| crystal | system | theory | remark | base-10 logarithm of the equilibrium fractional coverage of the intact adsorbate at 250 °C, without reactions |
|---|---|---|---|---|
| methylated amorphous SiO2 with 2.8 Si-CH3/nm² and 1.4 OH/nm² (model of SiOCH) | Mo(C6H6)2 adsorbed, 1.45 nm² surface unit cell, gas-phase pressure of 10 Pa | transition-state theory on ωB97M-V//r²SCAN+rVV10 | not checked against measurements; a structure isn't fully relaxed; one patch of a glass that a learned potential made; the slab may have a lower form | -5.8 |